We ran scalar-relativistic CCSD(T) on the Nb + Pd system (two neutral atoms in free space) (lowest electronic state found, spin-unrestricted) (remark: unlike r2SCAN's) and found that its net unpaired electron count at an internuclear distance of 0.45 Å is 3 and its net unpaired electron count at an internuclear distance of 0.5 Å is 3.
When the reaction O-H* + AsH3 → O-AsH2* + H2 on non-crystalline SiO2 with 4.1 surface OH groups per square nanometer (1.45 nm² cell, gas at 10 Pa) is calculated with transition-state theory on optB88-vdW//r2SCAN+rVV10 (remark: r2SCAN+rVV10 missed its lab check on sticking probabilities; one patch of a glass that a learned potential made; the slab has a lower form; with estimated vibrations), the Arrhenius activation energy at 250 °C, relative to the adsorbed state is 2.46 eV, the base-10 logarithm of the unimolecular rate constant from the adsorbed state in s⁻¹ at 250 °C is -11.7, the log10 kr (reverse reaction, kr in s⁻¹) at 250 °C is -5.0 and the log10 of the reactive uptake coefficient at 250 °C is -22.7.
We ran transition-state theory with Eckart tunneling on r2SCAN-D4//ωB97X-D3(BJ) on the gas-phase reaction RuO4 + cyclo[NHSiH2NHSiH2] → RuO3(cyclo[NSiH2NHSiH2])(OH) (second reactant: a molecular model of a silazane ring of two Si; surface modeled: silicon nitride) (remark: not checked against measurements; a structure keeps a stray imaginary mode; spin-contaminated) and found that its base-10 logarithm of the limiting high-pressure rate constant k∞ in cm³ molecule⁻¹ s⁻¹ at 100 °C is -29.4, its base-10 logarithm of the limiting high-pressure rate constant k∞ in cm³ molecule⁻¹ s⁻¹ at 200 °C is -26.2, its base-10 logarithm of the limiting high-pressure rate constant k∞ in cm³ molecule⁻¹ s⁻¹ at 300 °C is -24.0 and its base-10 logarithm of the limiting high-pressure rate constant k∞ in cm³ molecule⁻¹ s⁻¹ at 400 °C is -22.5.
We ran PBEsol on r2SCAN geometries on Fe on Cu's site in CuAl2 in I4/mcm (rich limits set by the pure elements or spontaneous vacancies, ignoring other compounds) (remark: not checked against measurements) and found that its Fe impurity formation energy in the Cu-rich limit, referenced to bulk Fe is -0.27 eV and its Fe impurity formation energy in the Al-rich limit, referenced to bulk Fe is -0.79 eV.
When an isolated slab with 8 metal-atom layers built from bulk ferroelectric Pca21 HfO2 in the (101) orientation (polar axis c, at -3% biaxial strain, with 1 × (OH⁻ added on the positive face and H⁺ added on the negative face) per 34 Å² cell) is calculated with HSE06 on r2SCAN+rVV10 geometries (remark: this method missed its lab check; sensitive to the arrangement of H; the k-mesh can miss a band edge), the ionisation potential from the bulk valence band maximum at the positively polarised face is 7.17 eV and the ionisation energy from the bulk band edge (polarisation's negative face) is 7.01 eV.
When tetragonal Al1 Ba1 F1 Ge1 in P4/nmm (r2SCAN structure) is calculated with LAK, the areal ballistic conductance for transport normal to the (001) plane is 0.00360 ×10¹⁵ S/m², the areal ballistic conductance for transport normal to the (100) plane is 0.102 ×10¹⁵ S/m², the areal ballistic conductance for transport normal to the (110) plane is 0.105 ×10¹⁵ S/m², the areal ballistic conductance for transport normal to the (101) plane is 0.0941 ×10¹⁵ S/m² and the areal ballistic conductance for transport normal to the (111) plane is 0.100 ×10¹⁵ S/m².
When the (1 -2 4)//(-1 0 1) asymmetric boundary (78°) in FeB-structured TiSi is calculated with DFT (PBEsol) (remark: not checked against measurements; a lower structure may exist), the grain boundary formation energy is 1.5 J/m2.
When BH2F* dissociation to BH2* + F* at the (0001) surface of ruthenium is calculated with r2SCAN+rVV10//rev-vdW-DF2 (remark: not checked against measurements; a bond is so stretched that an adsorbate may be little more than its pieces), the ΔrE for separately adsorbed species is 0.88 eV.
When F loss from MoF6* to give MoF5* and F* on the Si-terminated (112) facet of tetragonal-phase MoSi2 already covered by 9.7 F adatoms per nm² (1.24 nm² cell) is calculated with r2SCAN+rVV10//rev-vdW-DF2 (remark: the same calculation in rev-vdW-DF2 missed its lab check on clean surfaces' barriers; the surface itself rearranges; the layer rearranges into a higher form than its reference, and a lower one may exist; an adsorbed state may be short-lived; the barrier may be too high, as the path starts above the reactants' lowest state; may include a further rebuilding of the surface), the activation energy (Ea) relative to the adsorbed reactant state is 0.29 eV.
When an isolated pair of neutral Au and Bi atoms (lowest electronic state found, classical scattering by the repulsive part of the potential, by centre-of-mass energy) is calculated with scalar-relativistic r2SCAN (remark: not checked against measurements), the diffusion cross-section Q⁽¹⁾ at E = 100 eV is 6.23 Å², the diffusion cross-section Q⁽¹⁾ at E = 300 eV is 4.19 Å², the diffusion cross-section Q⁽¹⁾ at E = 1000 eV is 2.47 Å² and the diffusion cross-section Q⁽¹⁾ at E = 3000 eV is 1.43 Å².
When the recoil ejection of AlF from the surface of fluorinated α-Al2O3(0001), with 15.3 bridging F per nm² (kick along the outward normal to the group AlF as a whole with ligands that it shared with its neighbours, which has 3 Al-O, 2 Al-F and 1 F-Al bonds to the surface and whose Al lies 0.84 Å below the highest atom, 1.37 nm² cell at 0 K) is calculated with HSE06 on r2SCAN geometries (remark: not checked against measurements), the frozen-fragment dissociation energy for loss of neutral AlF is 13.98 eV.
We ran ωB97M-V/SMD//B3LYP-D4 with 12 explicit outer waters on aqueous-phase [Ru(NO3)(OH)(H2O)4]+ (octahedral, doublet, ligand bound by 1 O; ligand, in any protonation state: nitrate) and found that its net IAO charge on the outer-sphere waters is 0.42 e.